Calculated properties

Ga2Sb2TeS3Se2 (space group P1, triclinic), constrained to the Ga2Al2TeS3Se2 lattice by r2SCAN → lowest zone-center optical phonon frequency (negative if imaginary) 40.06 cm^-1
Y2LuCd3 (space group P-3m1) by r2SCAN+rVV10 → calculated band gap E_g 0.0 eV
NiCuIr2 (space group I-4m2, tetragonal) by PBEsol (remark: without LO-TO splitting) → top zone-centre optical mode 245 cm^-1
PtTiTe4 (space group P-3m1, trigonal) by rVV10 → N(E) within ~0.2 eV of E_F 0.505 states/eV per atom